DFT results

formula  space group  system  functional  remark  result  experiment
TaSe2  -  Ta-site Nb in a sheet, 1 in 12  DFT-r2SCAN  -  electron work function 4.9 eV  -
tetragonal HfO2  -  O-site N, 1 in 16  DFT-r2SCAN  -  unit-cell edge length a 3.586 Å; cell parameter along the c axis 5.144 Å; average bond length at the dopant site (2 nearest neighbors) 2.076 Å; change in cell volume per atom 0.827 %  -
NaYS2  R-3m  (11-20) surface, 3.9 Å film  DFT-r2SCAN  -  E_surf 0.8 J/m²  -
MoN  P63/mmc  O substituting for N, 1 in 16  PW91  doubtful: it includes the strain energy of another functional's geometry  substitutional energy -0.6 eV  -
Hf3Se5Te  -  sheet  DFT-PBE  -  unit-cell edge length a 6.588 Å; average distance from each atom to its closest neighbor 2.705 Å; z_max − z_min of the atomic positions 3.410 Å; average distance between Se and its 3 nearest neighbours 2.684 Å  -
cubic MnFeNi6  Fm-3m  Mn-site Zn, 1 in 4  DFT (LDA)  -  DOS near EF (about ±0.4 eV) 0.855 states/eV per atom; spin polarization P close to the Fermi level -30.80 %; total spin magnetic moment of the cell 34.37 Bohr magnetons; max. atomic spin moment ms 3.288 Bohr magnetons  -
monoclinic GaAlN2  Cm  neutral Al vacancy defect (site 1 of 2), under -3.6% of biaxial strain in the (100) plane ({0001} on the underlying hexagonal axes), 32-atom cell  r2SCAN+D4  -  total spin magnetic moment of the cell 3 Bohr magnetons; max. atomic spin moment ms 0.542 Bohr magnetons  -
rhombohedral GeSe  R3m  -  HSE06@PBE  -  computed energy gap 0.4 eV  GeSe (orthorhombic distorted rocksalt, Pnma): band gap = 1.1 eV
AlGaAs2  Cm  (010) surface, 6.0 Å film  DFT (LDA)  -  computed energy gap 0.9 eV  -
trigonal TiTaAlC  P-3m1  Al-site Zn, 1 in 8  DFT-PBE  -  substitutional energy 0.7 eV  -
tetragonal BaSrLa2Cu2B2O10  P4  -  DFT-PBE  doubtful: it includes the strain energy of another functional's geometry  ΔE_mix vs. P4bm BaLaCuBO5 and P4bm SrLaCuBO5 1.063 meV per atom  -
RhBi  -  (10-10)-oriented film, about 7 Å thick, with Mg for the outermost Bi  DFT-PBEsol  -  electron work function 3.9 eV  -